Simulation summary

| compound | case | theory | remark | result |
|---|---|---|---|---|
| bare Ir(111) facet | reaction OMe* → O* + CH3* (ligand's decomposition on a metal; following MeOH → OMe* + H), cell cross-section 1.02 nm² parallel to the surface | r²SCAN+rVV10 | not checked against measurements | activation energy from the start of the reaction path 1.45 eV; reverse reaction barrier 1.70 eV |
| a-In–Ga–Zn–O with cation ratio In:Ga:Zn = 1:4:1 | O atom (bonded to 1 In and 2 Ga at 1.83 to 2.23 Å), defect-free, melt-quenched sample 8 | r²SCAN | such values missed their lab check; a learned potential made the glass | ¹⁷O NMR quadrupolar coupling parameter C_Q 5.60 MHz; quadrupolar asymmetry parameter η_Q 0.30 |